DFT results

Calculations on a 2D slab of Mo3SeS2Te3 with LDA (remark: doubtful) yield an electron affinity (EA) of 3.55 eV. Calculations on a sheet of HfSSe (P2/m) (4 layers) with PBEsol yield an electron affinity (EA) of 5.37 eV. Calculations on the (11-20) surface plane of AlGa2In2As5 (R3m, #160) (6.2 Å thick layer) with PBEsol yield an electron affinity (EA) of 4.78 eV. With LDA, we obtain for the (010) surface plane of SnGe2Te3 (Cm, #8) (4.3 Å thick layer) an electron affinity (EA) of 4.28 eV. Calculations on the (010) surface plane of Cu2RbCsO4 (Amm2, #38) (10.2 Å thick layer) with rSCAN yield an electron affinity (EA) of 2.95 eV. With PBE0@PBE, we obtain for a 2D slab of PtSnSe4 an electron affinity (EA) of 4.13 eV. Calculations on the (11-20) surface of Ga2AsSb (P3m1) (10.6 Å film) with PBE+D3(BJ) yield an electron affinity (EA) of 3.98 eV. Calculations on the (10-10) surface plane of wurtzite InSb (P6_3mc, #186) (16.2 Å thick layer) with PBE yield an electron affinity (EA) of 4.22 eV. Experiment gives InSb (zincblende, F-43m) an electron affinity of 4.59 eV (298 K). Calculations on a 2D slab of alpha-PbO (2-layer) with LDA yield an electron affinity (EA) of 2.87 eV. With LDA, we obtain for a 2D slab of InSbSe3 an electron affinity (EA) of 5.47 eV. Calculations on the (111) surface of C (Fd-3m) (10.3 Å film, hydrogen-capped) with RPBE+D3 yield an electron affinity (EA) of 0.88 eV. With PBEsol, we obtain for the (111) surface plane of Ge (10.0 Å layer with hydrogen surface passivation) an electron affinity (EA) of 4.23 eV. Calculations on the (11-20) surface plane of Ga3InP4 (P3m1, #156) (5.9 Å thick layer) with HSE06@PBE yield an electron affinity (EA) of 4.23 eV. With LDA, we obtain for the (110) surface plane of 3C-SiC (9.3 Å layer with hydrogen surface passivation) an electron affinity (EA) of 3.24 eV. Calculations on the (100) surface plane of Hg4MgTe5 (I-4m2, #119) (6.9 Å thick layer) with PBEsol yield an electron affinity (EA) of 4.15 eV. Calculations on a 2D slab of MoWO6 (Pm, #6) (layer number N = 1) with PBE0@PBE (remark: doubtful) yield an electron affinity (EA) of 6.27 eV.